DFT results

| Formula | Case | Functional | Remark | Result |
|---|---|---|---|---|
| interstitial B at the Σ9 (114)[1-10] symmetric tilt grain boundary in bcc W | one B atom per 0.21 nm² of boundary, pulled along its normal at 0 K with the lateral lattice held, 34-site bicrystal 4.5 Å across at its narrowest with boundaries 13 Å apart, strain counted from the clean bicrystal's length, tension positive | DFT (PBEsol) | - | normal stress (at 0% strain) -5.0 GPa; normal stress (at 3% strain) 9.3 GPa; normal stress (at 6% strain) 21.0 GPa; normal stress (at 9% strain) 30.2 GPa; normal stress (at 12% strain) 37.0 GPa; normal stress (at 15% strain) 41.7 GPa |
| Σ11 (113)[1-10] symmetric tilt grain boundary in fcc Cu | tension along z (GB normal) at 0 K, ε_xx = ε_yy = 0, 22-site bicrystal, min. width 2.5 Å, inter-GB distance 12 Å, ENCUT = 450 eV, ε_zz referred to the pure bicrystal length, σ_zz > 0 for tension | DFT (PBEsol) | - | normal stress (at 0% strain) -0.5 GPa; normal stress (at 3% strain) 5.8 GPa; normal stress (at 6% strain) 10.7 GPa; normal stress (at 9% strain) 14.9 GPa; normal stress (at 12% strain) 18.3 GPa; normal stress (at 15% strain) 20.6 GPa |
| Σ9 (114)[1-10] symmetric tilt grain boundary in bcc Mo | tension along z (GB normal) at 0 K, ε_xx = ε_yy = 0, 36-site bicrystal, min. width 4.5 Å, inter-GB distance 14 Å, ENCUT = 520 eV, ε_zz referred to the pure bicrystal length, σ_zz > 0 for tension | r2SCAN meta-GGA | not fully relaxed | normal stress (at 12.75% strain) 18.9 GPa; normal stress (at 13.5% strain) 17.3 GPa; normal stress (at 15% strain) 14.6 GPa |
| perfect crystal of fcc Rh | minimal cell that admits no slip, under tension along the (111) plane normal at 0 K, no transverse strain or shear, positive stress means tension | r2SCAN meta-GGA | - | normal stress (at 30% strain) 37.4 GPa |
| Ga in place of Al at a Σ5 symmetric tilt grain boundary in FCC Al (boundary plane (210), tilt axis [001]) | 1 Ga/(0.18 nm² GB), tension ⊥ GB, T = 0 K, fixed lateral cell, 32-site bicrystal, min. width 4.0 Å, GB–GB distance 15 Å, ε vs. clean bicrystal length, tension > 0 | r2SCAN meta-GGA | - | normal stress (at 0% strain) 0.3 GPa; normal stress (at 3% strain) 3.6 GPa; normal stress (at 6% strain) 6.2 GPa; normal stress (at 9% strain) 8.0 GPa; normal stress (at 9.75% strain) 8.3 GPa; normal stress (at 10.5% strain) 5.7 GPa |
| (10-12)[1-210] symmetric tilt grain boundary in hcp Ru | tension along z (GB normal) at 0 K, ε_xx = ε_yy = 0, 32-site bicrystal, min. width 2.7 Å, inter-GB distance 13 Å, ENCUT = 450 eV, ε_zz referred to the pure bicrystal length, σ_zz > 0 for tension | RPBE | - | normal stress (at 0% strain) -0.1 GPa; normal stress (at 3% strain) 12.3 GPa; normal stress (at 6% strain) 21.5 GPa; normal stress (at 9% strain) 28.3 GPa; normal stress (at 12% strain) 32.3 GPa; normal stress (at 15% strain) 33.2 GPa |
| Σ5 (210)[001] symmetric tilt grain boundary in fcc Ir | tension along z (GB normal) at 0 K, ε_xx = ε_yy = 0, 30-site bicrystal, min. width 3.9 Å, inter-GB distance 13 Å, ENCUT = 450 eV, ε_zz referred to the pure bicrystal length, σ_zz > 0 for tension | r2SCAN meta-GGA | - | normal stress (at 0% strain) 0.1 GPa; normal stress (at 3% strain) 15.7 GPa; normal stress (at 6% strain) 26.1 GPa |